Calculated properties

BEEF-vdW run on HPbOI (No. 12), two-dimensional (2D) nanosheet, 1L nanosheet finished: valence band maximum below the vacuum level = 5.93 eV
r2SCAN+rVV10 run on vanadium aluminum fluoride (V2AlF9) (No. 164) finished: largest on-site spin moment = 1.647 Bohr magnetons